Calculated properties

formula, symmetry, method, result
NiGa2Cl8, C2/c, r²SCAN+U+rVV10 shifted to the HSE06 gap, refractive index at long wavelengths 1.78; electronic permittivity 3.17; refractive index at 589 nm 1.81; birefringence at long wavelengths 0.043; birefringence at 589 nm 0.047; Abbe number 37
KMn2VCl8, No. 12, r²SCAN+U+rVV10 shifted to the HSE06 gap, refractive index at long wavelengths 1.81; electronic permittivity 3.28; refractive index at 589 nm 1.86; birefringence at long wavelengths 0.037; birefringence at 589 nm 0.055; onset of direct absorption at 1 per μm 2.78 eV
AuAsF6, No. 206, r²SCAN shifted to the HSE06 gap, refractive index at long wavelengths 1.61; electronic permittivity 2.60; refractive index at 589 nm 1.64; onset of direct absorption at 1 per μm 3.02 eV; computed onset above band gap 0.47 eV; onset of direct absorption at 10 per μm 5.87 eV
RbKLiAlF6, No. 166, r²SCAN shifted to the HSE06 gap, refractive index at long wavelengths 1.42; electronic permittivity 2.01; refractive index at 589 nm 1.42; birefringence at long wavelengths 0.002; birefringence at 589 nm 0.002; Abbe number 130
Pb4Sn2Ta2O13, No. 44, r²SCAN shifted to the HSE06 gap, refractive index at long wavelengths 2.27; electronic permittivity 5.17; refractive index at 589 nm 2.37; birefringence at long wavelengths 0.042; birefringence at 589 nm 0.049; onset of direct absorption at 1 per μm 3.21 eV
LiSrAmTeO6, Pc, r²SCAN shifted to the HSE06 gap, refractive index at long wavelengths 1.90; electronic permittivity 3.61; refractive index at 589 nm 1.94; birefringence at long wavelengths 0.014; birefringence at 589 nm 0.018; Abbe number 25
C5H9NO2, No. 19, r²SCAN+rVV10 shifted to the HSE06 gap, refractive index at long wavelengths 1.58; electronic permittivity 2.50; refractive index at 589 nm 1.59; birefringence at long wavelengths 0.045; birefringence at 589 nm 0.047; Abbe number 64
Zn(O2)Cl2, No. 2, r²SCAN+rVV10 shifted to the HSE06 gap, refractive index at long wavelengths 1.67; electronic permittivity 2.80; refractive index at 589 nm 1.69; birefringence at long wavelengths 0.105; birefringence at 589 nm 0.109; Abbe number 50